DFT results

1. Sr4IrAu (P4/mmm): DFT (r2SCAN) interband ε2 (3 eV) 4.1, interband ε2 (5 eV) 4.2
2. K2CeScTe4 (P2/m): hybrid DFT (HSE06) computed band gap 1.8 eV